With r²SCAN+rVV10, we obtain for non-polar orthorhombic (Pbcn) ZrO2 with S on 3.12% of the anion sites (stress-free, Zr32O62S2 cell) a cell volume normalized per cation site of 37.06 Å^3. With r2SCAN meta-GGA, we obtain for an O atom (of a hydroxyl; neighbours Ga at 1.96 Å (which has 4 O), In at 2.17 Å (6 O); H at 0.973 Å; 0.97 Å from the defect) at interstitial H (charge -1; as a hydroxyl; nearest metals Ga at 2.5 Å, In at 2.6 Å, Zn at 2.6 Å, Zn at 3.0 Å and In at 3.1 Å) in a-InGaZnO (In:Ga:Zn = 3:2:1) (remark: not checked against measurements; a learned potential made the glass; it may ionize in a larger cell; metals trap two of the electrons, and in HSE06 such forms are almost never as stable as charge +1; includes a lasting rearrangement of the glass; without the cell's charged background, about 0.2 eV higher per unit of positive charge; with the core hole its sign may differ) a ΔEB(O 1s, initial state) with respect to the pristine-film O average of 1.26 eV and an initial-state contribution to the O 1s binding energy shift, referenced to the same atom with no defect present of 1.32 eV. Calculations on Hg_Sn in rutile SnO₂ (charge 0, spin 1, about D2h symmetry, nucleus: Sn with 6 O at 2.04 to 2.07 Å, 3.75 Å from the atom with the most spin, mean of 4 alike) with PBEsol on HSE06 geometries (remark: the isotropic part lacks core polarization) yield a ¹¹⁹Sn isotropic hyperfine parameter of -4.57 MHz and an anisotropic ¹¹⁹Sn hyperfine coupling constant b (A∥ = a + 2b) of -2.55 MHz. With HSE06 on r²SCAN geometries, we obtain for an extra La atom in amorphous SiOₓ with x = 1.75 (charge 0, mean over cells' lowest sites) (remark: not checked against measurements; the glass is a bond-switching model) a solution energy relative to a free La atom of -3.26 eV. With rev-vdW-DF2 on r²SCAN+rVV10 geometries, we obtain for single Cd atom on freestanding 1H-WSe₂ monolayer with two adjacent Se vacancies in the top Se layer (remark: the same calculation in r2SCAN+rVV10 missed its lab check) an Eb at the lowest-energy site, relative to the free atom (positive = bound) of -0.03 eV, a transition-state energy relative to the isolated atom, for passage through the sheet of 4.03 eV, an energy of the lowest-energy site referenced to the adatom on the pristine sheet of 0.19 eV and a saddle-point energy for permeation through the sheet, relative to an adatom on the pristine sheet of 4.19 eV. With DFT (PBEsol), we obtain for the band of the O-H stretch of hydrogen-bonded OH bonded to two Al (one mode per cell) at the reacting site after the step O-H* + RuCp2 → O-Ru(C5H5)* + CpH on hydroxylated α-Al2O3(0001), with 15.3 bridging OH per nm² (1.4 nm² cell) (remark: not checked against measurements; the product may have lower forms) an infrared intensity I⊥ (per cell, field perpendicular to the surface plane) of 0.5 km/mol. With RPBE//r²SCAN+rVV10, we obtain for the etch step (*N)Si(OH)3 + H2O(g) + H2O(g) → *NH + H2O(g) + Si(OH)4(g) (H2O breaking the last Si-N back bond, with a second H2O as the proton's relay; once the site has reacted with 2 H2O) on amorphous Si3N4 with 4.3 NH2 and 4.3 NH per nm² (at the Si that starts bonded to O at 1.62, O at 1.64, O at 1.64 and N at 1.75 Å, whose 1.75 Å bond breaks, 1.16 nm² cell) (remark: not checked against measurements; its edge-sharing tetrahedra may be unusually reactive; one patch of a glass that a learned potential made; one site of one small amorphous model; the surface is metastable, as it has a lower form) a ΔE (separated reactants → separated products) of -0.84 eV, a reaction energy from separated reactants to adsorbed products of -1.14 eV and an energy to remove the two co-adsorbed product molecules to the gas phase of 0.30 eV. With HSE06-D3(BJ)//r²SCAN+rVV10, we obtain for the etch step *YF + HCl(g) → *YF-Cl + H (on 1 O), where Cl is shared with Y and Y (HCl splitting its H-Cl bond) on fluorinated bixbyite Y2O3(111), with 3.1 bridging F per nm² (at a site with one Y that starts bonded to O at 2.21, O at 2.27, O at 2.30, O at 2.32, O at 2.34 and F at 2.40 Å, 1.94 nm² cell) (remark: not checked against measurements) an energy of the product state with respect to the non-interacting reactants of -2.00 eV. With r²SCAN+rVV10, we obtain for one N2 molecule in ZrSiO₄ (amorphous) (static, min.-energy site, 1 cell, d(center–nearest atom) = 2.25 Å in pristine glass, min. contact d(N···O) = 2.49 Å) (remark: a learned potential made the glass) a net Bader charge on the molecule of -0.06 e, a molecular bond distance d_mol of 1.110 Å, a maximum host-atom displacement of 0.26 Å and a distortion energy of the glass matrix of 0.23 eV. Calculations on the reaction AlH(Me-amd)* → Al(Me-amd)* + H* on Al/Cu-terminated θ-CuAl2(101) (Me-amd: N,N'-dimethylacetamidinate) with RPBE//rev-vdW-DF2 (remark: this method puts whole depositions too far uphill) yield a surface reaction energy ΔE, each adsorbate in its own cell of -0.28 eV. Calculations on a C atom (in C7H9MgO3; bonded to H, O and 2 C) of the adsorbed product of the step O-Mg(EtCp)* + O3 → O-Mg(EtCpO3)* (earlier: Mg(EtCp)2 binds at O-H and loses EtCp as EtCpH) on (101) surface of α-cristobalite SiO₂ with a single-silanol density of 4.9 nm⁻² (coverage = 0.61/nm2) with r²SCAN ΔSCF on r²SCAN+rVV10 geometries (remark: its lab check passed, but had no case like this; the product may have lower forms) yield a C 1s BE (vs. E_vac of the adsorbate-free surface, one-point calibration to experiment) of 291.21 eV. Calculations on scandium and tungsten co-doped HfO₂, antipolar orthorhombic phase (Pbca), at 12.5% and 6.25% of cation sites, respectively (unstressed, disorder represented by a single Hf₂₆Sc₄W₂O₆₄ quasirandom cell) with HSE06 on r²SCAN+rVV10 geometries (remark: not checked against measurements) yield a calculated electronic band gap (counting any defect levels) of 3.67 eV. Calculations on CHCCCHCO adsorbed on Rh(100) with r²SCAN+rVV10//rev-vdW-DF2 (remark: the same calculation in rev-vdW-DF2 missed its lab check) yield an E_form (ref. CH₄(g), H₂O(g), H₂(g)) of 5.75 eV. With PBE0-D3(BJ)/SMD//B3LYP-D4 with no outer waters and a literature proton hydration energy, we obtain for the aqueous equilibrium [Y(NO3)(H2O)7]²⁺ ⇌ [Y(NO3)(OH)(H2O)5]⁺ + H2O + H⁺ (ligand, in any protonation state: nitrate) (remark: the same calculation in ωB97M-V/SMD missed its lab check; the method's mean absolute error on like measurements is 4.1 log units) a pK_a at 25 °C of 6.5. Calculations on a missing tellurium atom at the cadmium-terminated core of the 30° Shockley partial in CdTe [No. 216] (Burgers vector 1/6⟨112⟩, line along ⟨110⟩, glide plane (111), core structure: glide set, unreconstructed, one defect per 18.5 Å of line) with HSE06 on r²SCAN geometries (remark: the same calculation in r2SCAN missed its lab check in Si) yield a defect–dislocation binding energy at EF = EV + 0.38 eV, positive for attraction of -0.38 eV and a defect–dislocation binding energy at EF = EV + 1.46 eV, positive for attraction of 0.97 eV. With DD-RSH-CAM, we obtain for Moᵢ in Bi₃SbTe₆ [No. 166] (ordered alloy) a closest molybdenum–tellurium distance, charge state +3 of 2.83 Å, a closest molybdenum–tellurium distance, charge state +2 of 2.84 Å and a closest molybdenum–antimony distance, charge state 0 of 2.76 Å.